DFT results

Formula; Symmetry; Case; Functional; Remark; Result
Si2SnGeO8; Cmm2; -; HSE06@PBE; -; theoretical smallest direct gap 4.354 eV
CrTlSi2O6; C222; -; PBE+U; -; largest spin moment on one atom 2.840 μB
NbHfN2; Pmmn; -; PET-OMat-S (machine-learned potential); -; lowest optical phonon at the zone centre (negative if imaginary) 130.8 cm⁻¹
ordered Mg0.25Cd0.75S0.375Se0.625; Cm; -; MACE-MPA-0 (machine-learned potential); -; energy of formation -0.80 eV/atom
In2AlP3; P3m1; -; PBE; -; theoretical smallest direct gap 1.254 eV
CsPbBr2I; P4/mmm; -0.8% biaxial strain in the (100) plane; PBEsol; -; "lattice constant c 6.233 Å; density 4.858 g/cm³; mean distance to the nearest neighbour 3.208 Å; shortest distance from Pb to its first shell of neighbours 2.917 Å; longest distance from Pb to its first shell of neighbours 3.116 Å; strain normal to the (100) plane 0.199 %"
orthorhombic germanium telluride; -; -; CHGNet 0.3.0 (machine-learned potential); -; energy relative to the rocksalt structure 25.31 meV/atom
stannite-type copper manganese tin selenide; -; +1.8% [001]/[100] shear strain; r2SCAN; -; "density of states within about 0.2 eV of the Fermi level 0.099 states/eV per atom; spin polarisation near the Fermi level 10.91 %; largest spin moment on one atom 4.159 μB"
ZrBaO2Cl2; P4mm; at 8 GPa; PBEsol; -; volume 16.5 Å³/atom
V4TaHf; R-3m; -1.5% isotropic strain within the (11-20) plane; PBE; -; "lattice constant c 25.04 Å; density 9.919 g/cm³; mean distance to the nearest neighbour 2.641 Å; shortest distance from V to its first shell of neighbours 2.484 Å; longest distance from V to its first shell of neighbours 3.123 Å; strain normal to the (11-20) plane 2.446 %"
ordered Ga0.5Al0.5N; P3m1; uniaxial strain ε = -1% along [0001]; SevenNet-l3i5+D3(BJ) (machine-learned potential); -; "energy relative to the unstrained cell 1.090 meV/atom; uniaxial stress, positive in tension -3.186 GPa"
Au2Na; Fd-3m; -1.5% biaxial strain in (001), no Poisson relaxation; PBEsol; doubtful: it includes the strain energy of another functional's geometry; energy relative to the unstrained cell -11.12 meV/atom
GeSi6; R3m; -1% isotropic strain within the (0001) plane; GFN1-xTB (tight binding); -; theoretical band gap 0.37 eV
AlHf3N; Cmcm; +2.25% isotropic strain within the (001) plane; PBE; -; "longest distance from N to its first shell of neighbours 2.276 Å; strain normal to the (001) plane -1.571 %"
In2AsSb; P4mm; started as Pmm2; PBE+rVV10L; -; energy of formation 0.00 eV/atom
ordered BaZr0.5Ti0.5O3; P4/mmm; -2.4% biaxial strain in (110), no Poisson relaxation; SevenNet-0+D3(BJ) (machine-learned potential); -; "energy relative to the unstrained cell 21.57 meV/atom; mean in-plane stress, positive in tension -10.98 GPa"